| Formula | Case | Functional | Remark | C_Q (e²qQ/h) of ¹⁷O [MHz] |
|---|---|---|---|---|
| melt-quenched amorphous InGaZnO$_4$ (quench rate 270 K/ps) | O atom (bonded to 2 In, 1 Ga and 1 Zn; 3.35 Å from the defect) at an O vacancy holding one H (charge +1; as H on metal; the missing O was bonded to 2 In, 1 Ga and 1 Zn; nearest metals Ga at 1.8 Å, In at 2.2 Å, In at 2.3 Å, Zn at 2.4 Å and In at 3.6 Å) | HSE06 on r2SCAN geometries | such values missed their lab check; a learned potential made the glass | 0.90 |
| amorphous In-Zn oxide (In:Zn = 5:1) | O atom (bonded to 3 In and 1 Zn; 3.64 Å from the defect) at an O vacancy (charge 0; the missing O was bonded to 4 In; nearest metals In at 2.0 Å, In at 2.1 Å, In at 2.3 Å, In at 2.4 Å and In at 3.5 Å) | HSE06 on r2SCAN geometries | such values missed their lab check; a learned potential made the glass; it may ionize in a larger cell | -2.42 |